Calculations on YSc2Ni3 (P4/mmm, tetragonal) with r2SCAN yield a formation energy per atom of -0.42 eV atom⁻¹.

With LDA, we obtain for V2Ni10AsP (I4/mmm) a formation energy per atom of -0.28 eV atom⁻¹.

Calculations on Zr3SiC (Cmcm, orthorhombic) with HSE06 yield a formation energy per atom of -0.92 eV atom⁻¹.

Calculations on Ga3BP4 (Pmm2) with AM05 (remark: doubtful: it includes the strain energy of another functional's geometry) yield a formation energy per atom of -0.29 eV atom⁻¹.

With MACE-MPA-0 (machine-learned potential), we obtain for Mg3Y3IrPt2 (P-62m, hexagonal) a formation energy per atom of -0.86 eV atom⁻¹.

Calculations on ZrRe2 (P63/mmc) with vdW-DF-C09 (remark: doubtful: it includes the strain energy of another functional's geometry) yield a formation energy per atom of -0.35 eV atom⁻¹.

With vdW-DF3-opt1, we obtain for Zr2TaS5Te (Cm, monoclinic) a formation energy per atom of -1.38 eV atom⁻¹.

Calculations on Ir4InSe8 (F-43m, cubic) with PBEsol yield a formation energy per atom of -0.30 eV atom⁻¹.

Calculations on Cd3HgSe4 (Amm2, orthorhombic) with r2SCAN yield a formation energy per atom of -0.62 eV atom⁻¹.

Calculations on HfZrPt2AlBi (I-4, tetragonal) with vdW-DF (remark: doubtful: it includes the strain energy of another functional's geometry) yield a formation energy per atom of -0.83 eV atom⁻¹.

With SOGGA, we obtain for Mo2O3 (R-3c, rhombohedral) (remark: doubtful: it includes the strain energy of another functional's geometry) a formation energy per atom of -1.80 eV atom⁻¹.

Calculations on MgScCuZn (F-43m, cubic) with LDA (remark: doubtful: it includes the strain energy of another functional's geometry) yield a formation energy per atom of -0.26 eV atom⁻¹.

With r2SCAN, we obtain for W3GeSi5 (I4mm, tetragonal) a formation energy per atom of -0.23 eV atom⁻¹.

With PET-OMat-S (machine-learned potential), we obtain for YMoN3 (Ama2, orthorhombic) a formation energy per atom of -0.99 eV atom⁻¹.

With r2SCAN+SOC, we obtain for Lu5Ir2 (C2/c) (remark: doubtful: it includes the strain energy of another functional's geometry) a formation energy per atom of -0.76 eV atom⁻¹.

Calculations on MnFeCoPt (P4mm, tetragonal) with r2SCAN (remark: doubtful: it includes the strain energy of another functional's geometry) yield a formation energy per atom of -0.07 eV atom⁻¹.

With HSE06, we obtain for LuAlH6 (Fm-3m, cubic) a formation energy per atom of -0.16 eV atom⁻¹.

Calculations on Sc2LiAgHf2Se8 (Imm2, orthorhombic) with PBEsol yield a formation energy per atom of -1.32 eV atom⁻¹.

Calculations on Y2Pd2Pt4Si (C2/m, monoclinic) with SOGGA11 (remark: doubtful: it includes the strain energy of another functional's geometry) yield a formation energy per atom of -1.06 eV atom⁻¹.

With SevenNet-l3i5 (machine-learned potential), we obtain for Ir4P5N3 (P1, triclinic) a formation energy per atom of -0.18 eV atom⁻¹.

Calculations on MgHg2Zn2Te5 (R3m, rhombohedral) with MS0 (remark: doubtful: it includes the strain energy of another functional's geometry) yield a formation energy per atom of -0.45 eV atom⁻¹.

With r2SCAN, we obtain for Fe2Ir2O7 (Fd-3m, cubic) (remark: not the ground state) a formation energy per atom of -1.06 eV atom⁻¹.

With WC, we obtain for Ga5PAs3Sb (R3m, rhombohedral) (remark: doubtful: it includes the strain energy of another functional's geometry) a formation energy per atom of -0.27 eV atom⁻¹.

Calculations on WNi3Zn2 (P4/mmm) with AM05 (remark: doubtful: it includes the strain energy of another functional's geometry) yield a formation energy per atom of -0.18 eV atom⁻¹.